Calculated properties

compound; space group; theory; longitudinal speed of sound in a polycrystal [km/s]; transverse speed of sound in a polycrystal [km/s]; elastic Debye temperature [K]
ordered AlAs0.75P0.25; P-43m, cubic; PET-OMAD-S+D3(BJ) (machine-learned potential); 6.021; 3.259; 388.6
MgCdGe2P4; I-4, tetragonal; DFT-PBEsol; 5.502; 2.957; 350.6
GaAlSbAs; Pm, monoclinic; DFT-PBE; 4.607; 2.669; 295.0
In2Ga2AlP5; Cm; DFT-PBEsol; 5.666; 3.174; 374.5
In3Ga3Al2Sb8; Cm, monoclinic; PET-MAD-S 1.6 (machine-learned potential); 3.844; 2.134; 224.5
Ga7As3PSb3; P1, triclinic; DFT-PBE; 4.385; 2.594; 289.8
ScAlIn2O6; R3, rhombohedral; DFT-PBEsol; 7.026; 3.643; 540.4
Al3In2GaN6; P1; MACE-MPA-0 (machine-learned potential); 7.411; 4.163; 597.2